vacuum-separated ZrO₂ (011) slab containing 3 cation planes and constructed from the non-centrosymmetric orthorhombic structure (space group Pca2_1), polar c axis, bare surfaces, positive and negative faces defined by the polarization before relaxation by r²SCAN+rVV10 (remark: not checked against measurements; the film left that phase as it relaxed, and what it became depends on the search) -> excess stress per surface in the direction of the 5.27 Å cell edge (positive values tensile) 0.56 N/m, surface excess stress per side of the slab, at right angles to the 5.27 Å cell axis (negative if compressive) 3.78 N/m, excess shear stress per face along the 5.27 Å cell edge (absolute value) 0.41 N/m